{"compound": "second intermediate in the aqueous cleavage of the Ti-O bond of Ti(OSiH3)2(OH)-OSiH3 (a cluster model of a silicate of Ti) by F⁻", "system": "3 further explicit waters, etchant at 1 mol/L, a path on which the metal first binds the new group; at this point: with the bond whole and a new group other than water on the metal", "method": "B3LYP-D4/C-PCM", "Ti-O distance (bond to the leaving group) [Å]": 2.236, "Ti-F distance (new bond) [Å]": 1.877, "angle between the new bond and the bond to the leaving group [degrees]": 168}
{"compound": "gas-phase protolysis Ti(N(CH3)2)2Cl2 + CH3OH → Ti(N(CH3)2)(CH3O)Cl2 + HN(CH3)2", "method": "ωB97X-D3(BJ)", "Ti-O distance (new bond in the first product) [Å]": 1.74, "Ti-O Mayer bond order (new bond in the first product)": 1.07, "Hirshfeld charge on the Ti in the first product [e]": 0.49, "H-N distance (new bond in the second product) [Å]": 1.01, "H-N Mayer bond order (new bond in the second product)": 0.98}
{"compound": "second intermediate in the aqueous cleavage of the Ti-O bond of TiF3-OSi(OH)3 (a cluster model of a silicate of Ti) by HF with H3O⁺", "system": "3 further explicit waters, etchant at 1 mol/L, its parts already together, a path on which the metal first binds the new group; at this point: with the bond whole and a new group other than water on the metal", "method": "B3LYP-D4/C-PCM", "Ti-O distance (bond to the leaving group) [Å]": 2.300}